DFT results

Si(100)-(2×1), with one NH2 and one H on each dimer, and every NH2 on the same side of the row, band of the symmetric N-H stretch of NH2 bonded to Si (the lower in wavenumber of 2 such; one mode per cell) at the reacting site after the step N-H* + MoO2Cl2 → N-MoO2Cl* + HCl, 1.2 nm² cell
functional: rev-vdW-DF2
remark: not checked against measurements; the product may have lower forms
IR band intensity per simulation cell (electric field along the surface normal): 2.0 km/mol

gas-phase dissociative ionization e⁻ + BMe2(CH2Ph) → BMe2⁺ + CH2Ph + 2 e⁻
functional: r²SCAN-D4//ωB97X-D3(BJ)
remark: not checked against measurements
0 K thermochemical limit for the reaction: 9.63 eV

gas-phase protolysis WH2Cp2 + CH3SH → WH2(CH3S)Cp + CpH
functional: transition-state theory with Eckart tunneling on ωB97M-V//ωB97X-D3(BJ)
remark: this method missed its lab check on rates; part of the path wasn't followed, so the barrier may be higher
log10 of the bimolecular rate constant in cm³/(molecule·s) at 100 °C (high-pressure limit): -36.1
log10 of the bimolecular rate constant in cm³/(molecule·s) at 200 °C (high-pressure limit): -31.6
log10 of the bimolecular rate constant in cm³/(molecule·s) at 300 °C (high-pressure limit): -28.6
log10 of the bimolecular rate constant in cm³/(molecule·s) at 400 °C (high-pressure limit): -26.5

GaAl3P4 in P-43m, Sr atom occupying a Ga lattice site (Sr(Ga)), ordered alloy
functional: r²SCAN with HSE06 band edges
remark: this method missed its lab check
most positive thermodynamically stable charge state: 1 e
lowest stable defect charge state: -1 e

gallium zinc oxide (amorphous, 2 Ga per 1 Zn), O atom (bonded to 2 Ga and 1 Zn at 1.82 to 1.89 Å), melt-quench model no. 4, without defects
functional: r2SCAN
remark: such values missed their lab check; a learned potential made the glass
¹⁷O C_Q: 5.68 MHz
quadrupolar asymmetry parameter η_Q: 0.39

GaAs (gallium arsenide), B–Mg defect pair (B(Ga)–Mg(Ga)), charge -1, Cs symmetry, local vibrational mode: the highest of 6
functional: HSE06 at r²SCAN's lattice
harmonic wavenumber for a supercell of 64 lattice sites with single-k-point sampling: 558 cm^-1

a 6-atom Fe cluster on monolayer 1T-HfS2, unreacted with the surface
functional: rev-vdW-DF2
remark: the same calculation in r2SCAN+rVV10 missed its lab check; rests on an intact structure that is metastable against reacting with the surface; its magnetic state differs between methods; the flat form isn't level
relative energy of the upright or heaped isomer with respect to the flat-lying isomer: -0.09 eV

Hf0.5Zr0.5O2 (polar orthorhombic Pca2₁) doped with Ca on 6.25% of the cation sublattice and charge-balanced by vacancies on 3.12% of O sites, Hf15Zr15Ca2O62 SQS (one configuration), (001) film strained biaxially by +2%, collective polarization reversal with role reversal of polar and spacer layers
functional: LDA
remark: the same calculation in r2SCAN+rVV10 missed its lab check; real films switch at far lower fields
intrinsic coercive field for forward switching, from the steepest slope of the energy path: 11.1 MV/cm
backward-switching intrinsic E_c, from the steepest gradient of the energy–polarization path: 11.3 MV/cm

bare Ta(110), ordered monolayer of the carboxylic acid C12H24O2 (R-COOH → RCOO* + ½ H2, R = undecyl), 3.72 molecules per nm², 2 per cell
functional: rev-vdW-DF2
remark: not checked against measurements; a carboxylate has bent over, and binds through its carbon too
grafting energy per molecule from the vapour onto the ungrafted surface (favourable when negative): -4.35 eV
area-normalized reaction energy with respect to the uncoated substrate and the vapor (negative values favorable): -16.2 eV/nm²

a shorted capacitor of polar (Pca21) ZrO2 (001) between Ti-ended TiN(111) electrodes, 8 cation planes thick, rock-salt TiN strained to fit the film, abrupt single-domain model, polarization counted from cubic fluorite, with 1/2 H added for each outermost cation at its top interface, polarized away from the top interface, planes counted from the interface that the polarization points away from
functional: r²SCAN+rVV10
remark: not checked against measurements
mean net Bader charge on the cations of cation layer 7: 2.63 e
mean net Bader charge on the cations of cation layer 8: 1.90 e

Si-O cleavage by aqueous HO2⁻ (O-O bond preserved) in a Si(OSiH3)3-OSiH3 cluster representing SiO2, 3 additional explicit H₂O, etchant at 1 mol L⁻¹, associative reaction path
functional: ωB97M-V/C-PCM//B3LYP-D4
remark: this method missed its lab check
Gibbs energy of activation at 25 °C taken as the largest increase from the reactants or any preceding minimum: 52.2 kJ mol⁻¹
log10 of the pseudo-first-order Eyring rate constant per bond in s⁻¹ at 25 °C and 1 mol/L etchant: 3.6

NbC in Fm-3m, O trapped at a vacancy of Nb, O next to 5 Nb, host C displaced off the lattice sites, including the vacancy's formation, O taken from H2O with release of H2, removed Nb referred to the pure element
functional: RPBE on rescaled r²SCAN geometries
remark: not checked against measurements; the defect's cell may have distorted, which slightly raises its energy
E_sol (no ZPE): 4.76 eV
solution energy including r2SCAN zero-point energy: 4.53 eV